Computed values

[r2SCAN] Sn2SiGe2 (C2/m), (010) surface, 5.7 Å film: average nearest-neighbour interatomic distance = 2.682 Å, film thickness (nucleus to nucleus) = 4.446 Å, minimum distance between any two atoms = 2.554 Å
[PET-OMat-S (machine-learned potential)] BaMgS2 (Pmmn), (100) surface, 12.5 Å film: γ_surf = 0.55 J/m2
[r²SCAN+rVV10+SOC] Ga4Al3P4As3 (Cm, #8), neutral antisite P on the As sublattice (next to 2 Al and 2 Ga), 42-atom cell: calculated widest gap in the density of states around EF = 1.713 eV, calculated energy gap between occupied and unoccupied states = 1.713 eV
[HSE06] BaPdAgZn, (11-20) film, about 9 Å thick, with Cu for the outermost Ag: calculated energy band gap = 0.00 eV
[PBEsol+DMFT] Mn4PAs3 (Pm, #6): max. long-lived d moment (PM state) = 1.449 Bohr magnetons, largest unscreened (instantaneous) d-shell local moment = 2.325 Bohr magnetons
[SCAN+rVV10] TaAl (P63/mmc, #194), neutral Ta interstitial, 36-atom cell, Ta-rich (remark: doubtful: it includes the strain energy of another functional's geometry): formation energy = 3.66 eV
[r2SCAN] Sc5SiTe4(100) (I4/m, #87), 18.2 Å film: average nearest-neighbour interatomic distance = 2.743 Å, film thickness (nucleus to nucleus) = 17.98 Å, minimum distance between any two atoms = 2.596 Å
[r2SCAN] PtCoO2 (R-3m), Ca substituting for Pt, 7.69% Ca: cell length a = 2.834 Å, length of lattice vector c = 17.89 Å, average bond length at the dopant site (2 nearest neighbors) = 2.150 Å, relative change in volume per atom = 1.395 %
[MACE-MPA-0 (machine-learned potential)] Zr2CrN3 (Immm, #71): formation energy = -1.25 eV per atom
[sX-LDA] GeHfO3(11-20) (R3m, #160), 5.8 Å film: E_vac − E_CBM = 2.67 eV
[LDA+U] BaAg2F8 (I422, #97), Au at the Ag position, 1 in 6: calculated widest gap in the density of states around EF = 1.415 eV, calculated energy gap between occupied and unoccupied states = 1.415 eV
[r2SCAN] Cs2Au2SnS4 (Fddd, #70), neutral Au vacancy, 36-atom cell: calculated widest gap in the density of states around EF = 2.410 eV, calculated energy gap between occupied and unoccupied states = 0.000 eV
[r2SCAN] TaIrCu4 (F-43m, #216), neutral Ta vacancy, 24-atom cell: mean outward relaxation of the nearest neighbours around the defect = 0.012 Å, max. displacement of host atoms = 0.158 Å
[HSE06] Sr4O2TeSe (Amm2): density = 4.513 g/cm3, average nearest-neighbour interatomic distance = 2.629 Å, cell length a = 7.148 Å, lattice constant b = 4.196 Å, length of lattice vector c = 14.45 Å, mean Te–neighbor distance (17 nearest neighbors) = 3.792 Å
[r²SCAN+SOC] Ag2HgSiSe3Te(010) (Cm, #8), 4.2 Å film (remark: doubtful: it includes the strain energy of another functional's geometry): γ_surf = 0.29 J/m2
[rVV10] InSbTe3 (Pnma, #62), sheet, 1 layer: average electron effective mass = 0.91 m_e
[PBEsol] Cr2InS4 (I41/amd): cell length a = 7.221 Å, length of lattice vector c = 10.21 Å
[vdW-DF2] MnFe2Pt2Ni(110) (P4/mmm, #123), 7.6 Å film (remark: not the ground state): magnetic moment per atom = 1.85 μ_B/atom
[r²SCAN+D3(BJ)-ATM] TeOSe (P21/m), Sb substituting for Se, 1 in 8: total magnetization of the cell = 1 Bohr magnetons, highest spin moment of any atom = 0.403 Bohr magnetons
[HISS] Ru2NiCu5(11-20) (P3m1, #156), 6.4 Å film: work function = 4.54 eV
[r2SCAN] Cd5Se3Te2 (Imm2): reciprocal of the direction-averaged inverse hole effective mass = 0.242 m_e
[r2SCAN] PtNi2Cu3 (P3m1, #156): N(E) within ~0.2 eV of EF = 0.725 states/eV per atom, near-EF spin polarization = -53.86 %, highest spin moment of any atom = 0.854 Bohr magnetons
[HSE06] Rb2Sb2SSe3 (P1, #1), K at the Rb position (next to 1 S and 5 Se), 1 in 8: substitutional energy = 0.00 eV
[HSE06] MgAgSn(110) (I4/mmm, #139), 9.0 Å film: work function = 3.97 eV
[optB88-vdW] Sc6PtTe2 (P31m, #157), neutral N at an interstitial site, 27-atom cell, from the pure elements (remark: doubtful: it includes the strain energy of another functional's geometry): formation energy = -2.45 eV
[r2SCAN] Sc6In2O(111) (Fm-3m, #225), 15.4 Å film: calculated energy band gap = 0.00 eV
[HSE12s] Ta2Fe7NiRh2 (Pm, #6), far pair (remark: doubtful: it includes the strain energy of another functional's geometry): pair interaction energy (negative = attractive) = -0.212 eV
[LDA] YPtP(11-20) (P-6m2, #187), 6.1 Å film: work function = 4.32 eV
[HSE06] SrCaYO3 (C2/m, #12): N(E) within ~0.4 eV of EF = 0.171 states/eV per atom, ΔE_mix vs. P-3m1 Ca2YO3 and P-3m1 Sr2YO3 = 23.86 meV per atom
[r2SCAN] ZrCo2Zn (P4/mmm, #123), neutral antisite Zr on the Zn sublattice, 32-atom cell: mean outward relaxation of the nearest neighbours around the defect = 0.067 Å, max. displacement of host atoms = 0.136 Å
[PBEsol] CaLa3InSnGe4 (Pm): formation energy = -0.78 eV per atom
[r2SCAN] FeGa4In (I4/mcm, #140): magnetic moment per atom = 0.30 μ_B/atom